SrCaAg3 (Cmcm), point defect Na_{Ca}, 1 out of 6 | DFT-r2SCAN | density of states within about 0.4 eV of the Fermi level: 0.430 states/eV per atom
TiFe3C (Pm-3m), point defect Nb_{Ti}, 1 out of 8 | DFT-PBEsol | density of states within about 0.4 eV of the Fermi level: 0.637 states/eV per atom